Calculated properties

Task: estimate the GGA-PBE result for F6ScY [P-3m1].
Answer: density 3.756 g/cm³, mean distance to the nearest neighbour 2.173 Å, lattice constant a 3.873 Å, lattice constant c 8.433 Å and mean distance from the Y site to its 8 nearest neighbours 2.272 Å

Q: What does GGA-PBEsol give for EuSn3 [Pm-3m] (remark: not the ground state)?
A: The density is 8.215 g/cm³, the mean distance to the nearest neighbour is 3.311 Å, the lattice constant a is 4.683 Å and the mean distance from the Eu site to its 12 nearest neighbours is 3.311 Å.

Q: What does rVV10 give for Bi2Ca2Te5 [P-3m1]?
A: The density is 5.768 g/cm³, the mean distance to the nearest neighbour is 3.130 Å, the lattice constant a is 4.761 Å, the lattice constant c is 16.66 Å and the mean distance from the Ca site to its 3 nearest neighbours is 3.003 Å.

Q: What does PBE+D3(BJ) give for Se8SnW3 [Pmm2]?
A: The density is 8.408 g/cm³, the mean distance to the nearest neighbour is 2.558 Å, the lattice constant a is 3.346 Å, the lattice constant b is 12.59 Å, the lattice constant c is 6.101 Å and the mean distance from the Sn site to its 6 nearest neighbours is 2.706 Å.

Task: estimate the GGA-PBEsol result for BeCd3Se7Zn3 [R3m].
Answer: density 5.441 g/cm³, mean distance to the nearest neighbour 2.433 Å, lattice constant a 4.050 Å, lattice constant c 70.58 Å and mean distance from the Be site to its 4 nearest neighbours 2.359 Å

Task: estimate the rev-vdW-DF2 result for GeN2Sn [P-6m2].
Answer: density 5.743 g/cm³, mean distance to the nearest neighbour 2.025 Å, lattice constant a 3.508 Å, lattice constant c 5.951 Å and mean distance from the Sn site to its 3 nearest neighbours 2.025 Å

Task: estimate the GGA-PBE result for Ag3Au3Sn2 [R3m].
Answer: density 12.07 g/cm³, mean distance to the nearest neighbour 2.911 Å, lattice constant a 4.815 Å, lattice constant c 23.68 Å and mean distance from the Au site to its first shell of neighbours 3.101 Å

Q: What does GGA-PBEsol give for Hf4CSb4 [I4/mmm]?
A: The density is 7.687 g/cm³, the mean distance to the nearest neighbour is 2.614 Å, the lattice constant a is 4.502 Å, the lattice constant c is 25.86 Å and the mean distance from the Sb site to its first shell of neighbours is 2.981 Å.

Task: estimate the GGA-PBEsol result for GaTaO4 (gallium orthotantalate) [I4_1/amd].
Answer: density 7.905 g/cm³, mean distance to the nearest neighbour 1.844 Å, lattice constant a 6.427 Å, lattice constant c 6.401 Å and mean distance from the Ga site to its 4 nearest neighbours 1.810 Å

Q: What does GGA-PBEsol give for PtSi (platinum monosilicide) [F-43m]?
A: The density is 9.565 g/cm³, the mean distance to the nearest neighbour is 2.326 Å, the lattice constant a is 5.371 Å and the shortest distance from Pt to another atom is 2.326 Å.
In experiments on PtSi (orthorhombic, Pnma), the density is 12.4 g/cm³ (298 K).

Task: estimate the GGA-PBEsol result for AlAuF4 [Cmmm].
Answer: density 5.846 g/cm³, mean distance to the nearest neighbour 1.907 Å, lattice constant a 7.484 Å, lattice constant b 8.141 Å, lattice constant c 2.797 Å and mean distance from the Au site to its 8 nearest neighbours 2.620 Å

Q: What does GGA-PBEsol give for rocksalt vanadium(III) nitride [Fm-3m]?
A: The density is 6.371 g/cm³, the mean distance to the nearest neighbour is 2.038 Å, the lattice constant a is 4.076 Å and the mean distance from the V site to its 6 nearest neighbours is 2.038 Å.
In the lab, it shows a density of 6.04 g/cm³ (B1 rock-salt, directly measured, not X-ray) and a = 4.128 Å (NaCl type).

Task: estimate the GGA-PBEsol result for NbNi2Si3Ti2 [Pm].
Answer: density 5.904 g/cm³, mean distance to the nearest neighbour 2.386 Å, lattice constant a 4.449 Å, lattice constant b 3.495 Å, lattice constant c 7.076 Å and β of the conventional cell 93.94 °

Q: What does GGA-PBE give for Cu2NiRu [P4/mmm]?
A: The density is 9.622 g/cm³, the mean distance to the nearest neighbour is 2.538 Å, the lattice constant a is 3.589 Å, the lattice constant c is 3.843 Å and the mean distance from the Ru site to its 12 nearest neighbours is 2.599 Å.

Task: estimate the GGA-PBEsol result for Co3IrRu2Ta2 [C2/m].
Answer: density 14.70 g/cm³, mean distance to the nearest neighbour 2.635 Å, lattice constant a 9.096 Å, lattice constant b 5.325 Å, lattice constant c 5.300 Å and β of the conventional cell 124.8 °

Task: estimate the GGA-PBEsol result for Cu2MgS2Se [P3m1].
Answer: density 4.138 g/cm³, mean distance to the nearest neighbour 2.281 Å, lattice constant a 3.803 Å, lattice constant c 9.437 Å and mean distance from the Cu site to its 4 nearest neighbours 2.296 Å

Task: estimate the GGA-PBEsol result for ScAlO3 [C2/m].
Answer: density 3.551 g/cm³, mean distance to the nearest neighbour 1.829 Å, lattice constant a 12.60 Å, lattice constant b 3.116 Å, lattice constant c 5.839 Å and β of the conventional cell 101.8 °
Measurements on ScAlO3 (perovskite, Pnma) find a density of 4.28 g/cm³.

Q: What does GGA-PBE give for NbO4Ru [P2_1/c]?
A: The density is 6.435 g/cm³, the mean distance to the nearest neighbour is 1.992 Å, the lattice constant a is 4.717 Å, the lattice constant b is 5.007 Å, the lattice constant c is 12.14 Å and the β of the conventional cell is 111.8 °.

Task: estimate the GGA-PBEsol result for Bi4AsO4I [C2/m].
Answer: density 9.374 g/cm³, mean distance to the nearest neighbour 2.446 Å, lattice constant a 12.87 Å, lattice constant b 3.897 Å, lattice constant c 8.097 Å and β of the conventional cell 106.0 °

Q: What does GGA-PBEsol give for NaFeS2 [P41212]?
A: The density is 2.822 g/cm³, the mean distance to the nearest neighbour is 2.319 Å, the lattice constant a is 6.061 Å, the lattice constant c is 9.159 Å and the mean distance from the S site to its 2 nearest neighbours is 2.172 Å.

Q: What does GGA-PBE give for Ca2HfO6Sn [P4/mmm]?
A: The density is 5.761 g/cm³, the mean distance to the nearest neighbour is 2.202 Å, the lattice constant a is 4.096 Å, the lattice constant c is 8.132 Å and the mean distance from the Ca site to its 12 nearest neighbours is 2.889 Å.

Q: What does GGA-PBE give for MoO6Re [P4/nmm]?
A: The density is 5.693 g/cm³, the lattice constant a is 5.335 Å and the lattice constant c is 7.752 Å.

Task: estimate the GGA-PBEsol result for AlGa2N3 [Cm].
Answer: density 5.213 g/cm³, mean distance to the nearest neighbour 1.914 Å, lattice constant a 13.73 Å, lattice constant b 3.153 Å, lattice constant c 6.304 Å and β of the conventional cell 103.3 °

Q: What does GGA-PBEsol give for B2 CdLa?
A: The density is 7.252 g/cm³, the mean distance to the nearest neighbour is 3.344 Å, the lattice constant a is 3.861 Å and the mean distance from the Cd site to its 8 nearest neighbours is 3.344 Å.
Measurements on it find a = 3.9 Å (B2 (CsCl type)).